Computed values

Within RPBE on r2SCAN geometries, one impact of a neutral 15 eV Ar atom on clean Si(100)-p(2×2) with buckled dimers (incident along the normal, on a line that passes 1.79 Å from Si at the top and 0.84 Å from Si 1.4 Å below the top, slab at 0 K) (remark: not checked against measurements; one trajectory, not a mean; too near zero to tell its sign) is found to have a total-energy difference, final state (relaxed slab, departed species at rest) minus initial state (undisturbed slab, free projectile) of 0.39 eV.